Calculated properties

Crystal & Case & Functional & Yttrium–chlorine distance for the bond that the reaction cleaves [Å] & Mayer bond order of the reaction's scissile Y–Cl bond & Aluminum–nitrogen distance for the bond that the reaction cleaves [Å] & Mayer bond order of the reaction's scissile Al–N bond & r(Y–N) for the bond made in the reaction [Å] & Mayer bond order of the new Y–N bond made by the reaction \\
\hline
product complex of YCl$_3$ + Al(N(CH$_3$)$_2$)3 = Y(N(CH$_3$)$_2$)Cl$_2$ + Al(N(CH$_3$)$_2$)2Cl (gas-phase ligand exchange) & S = 0 & ωB97X-D3(BJ) & 4.72 & 0.00 & 1.94 & 0.64 & 2.30 & 0.52 \\